formula & space group & system & method & remark & result \\
\hline
β-vanadium(V) oxide & P2_1/m & -1% (001) biaxial strain & r²SCAN+D3(BJ) & doubtful & electron effective mass 1.05 electron masses \\
Co5Si & Cmmm & - & GGA-PBEsol & - & magnetic moment 0.91 μB per atom \\
Ta4Os2NiPdSn4 & I-4 & -1.5% (001) biaxial strain & r²SCAN & - & energy relative to the unstrained cell 7.641 meV/atom; mean in-plane stress, positive in tension -4.272 GPa \\
Li2Ta2SeTe3 & P3m1 & at 2 GPa & HSE & - & lattice constant a 3.630 Å; lattice constant c 14.33 Å; density 8.502 g/cm³; mean distance to the nearest neighbour 2.717 Å; shortest distance from Ta to its first shell of neighbours 2.630 Å; longest distance from Ta to its first shell of neighbours 2.765 Å \\
Mg2CuAl & P6_3/mmc & - & r²SCAN & - & formation energy -0.09 eV per atom \\
PbHg4S3Se2 & C2/m & fixed PbCd4S3Se2 cell & r²SCAN & - & mean distance to the nearest neighbour 2.772 Å; mean distance from the Hg site to its 6 nearest neighbours 2.809 Å \\
MnFe3Co3Pt & P4mm & - & HSE & not the ground state; doubtful: it relaxed to a cell whose proportions differ from the given one's by over 8% & density of states within about 0.2 eV of the Fermi level 0.312 states/eV per atom; spin polarisation near the Fermi level -35.59 %; largest spin moment on one atom 4.127 μB \\
MnZnF4 & P1 & - & r²SCAN & not the ground state & largest spin moment on one atom 4.414 μB; energy relative to the Pnc2 order -0.047 meV/atom \\